{"formula": "Ba2F5O8Si2Y3", "sg": "Pba2", "xc": "r2SCAN", "m*_h,b [m_0]": 4.0, "hole effective mass along the a axis [m_0]": 7.0}
{"formula": "CsI8In2Rb", "sg": "R-3", "xc": "r²SCAN shifted to the HSE06 gap + SOC", "static refractive index n(0)": 1.93, "ε_inf": 3.74, "n(589 nm)": 2.02, "static electronic birefringence": 0.028, "double refraction for 589 nm light": 0.041, "constringence": 13}
{"formula": "I6Rb2Tc", "sg": "Fm-3m", "xc": "r²SCAN+rVV10", "formation energy relative to the convex hull [meV per atom]": 0.0, "cohesive energy (E_coh) [eV per atom]": 2.82, "density [g cm⁻³]": 4.80, "heat of formation with spin-orbit effects included [eV per atom]": -0.920}
{"formula": "CoIn2Sc3Y3", "sg": "P-62m", "xc": "r2SCAN", "d(log moment)/d(log volume)": 0.80, "bulk modulus (K) [GPa]": 63.5}
{"formula": "AtH2La", "sg": "Pmmn", "xc": "r2SCAN", "volume per atom [Å³/atom]": 20}
{"formula": "EuHfRh2", "sg": "P4/mmm", "xc": "r2SCAN", "resistivity–mean free path product along the worst axis [×10⁻¹⁶ Ω m²]": 19.4, "transport spin polarisation [%]": -26}
{"formula": "GeLa6Sb2Te3", "sg": "C2/m", "xc": "r²SCAN+rVV10", "shortest La–Ge distance [Å]": 3.06, "shortest La–Sb distance [Å]": 3.20, "shortest La–Te distance [Å]": 3.25}
{"formula": "CeIr3Si2", "sg": "P6/mmm", "xc": "r2SCAN", "Si 3p electron count per atom (filled states)": 2.7, "centroid of the occupied Si 3p PDOS (E_F = 0) [eV]": -4.83}